First-principles data

We ran PBE+D3(BJ) on an isolated sheet of antimony triselenide [#62] (1-layer) and found that its electron affinity is 4.4 eV. In experiments on Sb2Se3 (Pnma), the electron affinity is 4.15 eV.
We ran PBE+D3(BJ) on HfSe2 [P-3m1] (under -1.5% of biaxial strain in the (0001) plane) and found that its lattice constant a is 3.660 Å and its lattice constant c is 6.117 Å. Experiment gives unstrained HfSe2 (hexagonal, P-3m1) a = 3.75 Å.
When Al replacing Ge (site 1 of 2) in HfZrGe2O8 [#119] (substituted fraction x = 1/6) is calculated with DFT-PBEsol, the lattice constant a is 6.697 Å, the lattice constant c is 6.282 Å, the mean distance from the doped site to its 4 nearest neighbours is 1.757 Å and the change in volume per atom is -0.102 %.
When Nb replacing Ti (6-fold site) in Ti3C2Ge [#194] (substituted fraction x = 1/24) is calculated with DFT-PBEsol, the lattice constant a is 3.068 Å, the lattice constant c is 17.73 Å, the mean distance from the doped site to its 6 nearest neighbours is 2.203 Å and the change in volume per atom is 0.430 %.
We ran DFT-PBEsol on the (010) surface of InGa3As4 [Cm] (8.3 Å film) and found that its ionization energy is 5.1 eV.
We ran DFT-PBE on a (11-20) slab of Au2CdHfSn2 [#160] (6.9 Å thick layer) and found that its calculated band gap is 0.0 eV.
When In replacing Ge in cadmium germanium phosphide [#160] (substituted fraction x = 1/7) is calculated with rev-vdW-DF2, the density of states within about 0.4 eV of the Fermi level is 0.235 states/eV per atom.
We ran DFT-PBEsol on a neutral H interstitial in BaSrNb2O6 [P4/mmm] (30-atom cell) and found that its density of states within about 0.4 eV of the Fermi level is 0.236 states/eV per atom.
When S replacing Cl (8-fold site) in Cs6OCl4 [#167] (substituted fraction x = 1/16) is calculated with DFT-PBEsol, the calculated widest gap near the Fermi level is 2.405 eV and the calculated gap between filled and empty levels is 0.000 eV.
We ran DFT-PBE on the (010) surface of In3Al2P4Sb [Cm] (4.1 Å film) (remark: doubtful: it includes the strain energy of another functional's geometry) and found that its surface energy is 0.5 J/m².
We ran DFT-PBEsol on Br replacing O (2-fold site) in glaserite-type K3NaCr2O8 (x_Br = 4.17%) and found that its lattice constant a is 5.840 Å, its lattice constant c is 7.733 Å, its mean distance from the doped site to its nearest neighbour is 2.275 Å and its change in volume per atom is 3.937 %.
When Li2Fe2CS [#99] is calculated with PBE+U (remark: doubtful), the density of states within about 0.4 eV of the Fermi level is 0.299 states/eV per atom.